DFT results

Calculations on the Pd3In7(100) surface (Im-3m, cubic) (outermost layer Pd, subsurface 4 In) with r2SCAN yield a workfunction of 4.20 eV.
Calculations on the Sr3In2Ge(021) surface (Cmcm, orthorhombic) (outermost layer Sr, subsurface SrGe and In) with r2SCAN yield a workfunction of 2.27 eV.
With r2SCAN, we obtain for the ErB2C2(001) surface (P4/mbm, tetragonal) (outermost layer Er, subsurface B2C2) a workfunction of 3.77 eV.
Calculations on the (100) surface of antiperovskite Sc3AlC (Pm-3m) (ending in Sc2C over ScAl) with r2SCAN yield a workfunction of 3.36 eV.